Simulation summary

Formula; Space group; System; experiment; Method; Result
Sr2Ag4ZnGe3; P-4m2; -; -; hybrid DFT (HSE06); DOS within ~0.4 eV of EF 0.377 states/eV per atom
Cr3Si; Pm-3n; -; formation enthalpy = -140 kJ/mol (298 K); mBEEF; formation energy -0.1 eV per atom
cubic PtCuCr6; Pm-3; m/n superlattice, m = 1, n = 1; -; SevenNet-0 (machine-learned potential); bulk modulus B 239 GPa
orthorhombic Ru3Co3Mo4Nb2; Pmm2; m/n superlattice, m = 2, n = 2; -; DFT-PBEsol; computed bandgap energy 0.0 eV